Crystal & Space group & Functional & Volume per atom [Å³ per atom] \\
\hline
Zr2Ta3Fe & R-3m & r2SCAN & 18.7 \\